compound; symmetry; functional; result
orthorhombic YRhIr2B2; Cmmm, No. 65; r²SCAN; "interband ε2 (3 eV) 15; interband ε2 (5 eV) 9.2"
tetragonal La2Ag4Zn3Ga; P-4m2, No. 115; r²SCAN; "interband ε2 (3 eV) 5.4; interband ε2 (5 eV) 6.3"
orthorhombic BaPd3In2; Cmcm, No. 63; r²SCAN; "interband ε2 (3 eV) 7.6; interband ε2 (5 eV) 4.0"
tetragonal Rh2ZrAl; P4/mmm, No. 123; r²SCAN; "interband ε2 (3 eV) 13; interband ε2 (5 eV) 11"
Ta3C2; R-3c; r²SCAN; "interband ε2 (0.5 eV) 24; interband ε2 (0.75 eV) 19; interband ε2 (1 eV) 25; interband ε2 (1.25 eV) 31; interband ε2 (1.5 eV) 29; interband ε2 (2 eV) 22"
cubic MgFeRhPd; F-43m, No. 216; r²SCAN; "interband ε2 (3 eV) 17; interband ε2 (5 eV) 5.8"
Cu3Se2; R3m; r²SCAN; "interband ε2 (3 eV) 3.5; interband ε2 (5 eV) 7.9"
tetragonal Ba2PdAg3In4; P-4m2, No. 115; r²SCAN; "interband ε2 (3 eV) 4.6; interband ε2 (5 eV) 4.3"
cubic Cu3SbSe4; P-43m, No. 215; r²SCAN; "interband ε2 (3 eV) 8.2; interband ε2 (5 eV) 7.9"
Ti3P-type Nb3Si; -; r²SCAN; "interband ε2 (3 eV) 18; interband ε2 (5 eV) 11"
YTa2Fe2; I4/mmm; r²SCAN; "interband ε2 (0.5 eV) 43; interband ε2 (0.75 eV) 41; interband ε2 (1 eV) 34; interband ε2 (1.25 eV) 29; interband ε2 (1.5 eV) 26; interband ε2 (2 eV) 22"
monoclinic Ca2CuAuN; P2_1/m, No. 11; r²SCAN; "interband ε2 (3 eV) 8.6; interband ε2 (5 eV) 5.1"